Calculated properties

We ran MS2 on PdAlSn [F-43m] and found that its DOS near E_F (about ±0.4 eV) is 0.321 states/eV per atom.
When RhBr3 [C2/m] is calculated with rev-vdW-DF2, the min. optical phonon freq. at Γ (imag. as negative) is 74.64 cm^-1.
When ScIn3AlN5 [R3m] (+3% uniaxial strain along [1-100], other dimensions held) is calculated with DFT-PBEsol, the min. optical phonon freq. at Γ (imag. as negative) is 55.72 cm^-1.
When CsCu2RhCl6 [R-3] (pressure: 6 GPa) is calculated with DFT-HSE06, the computed electronic band gap is 2.23 eV.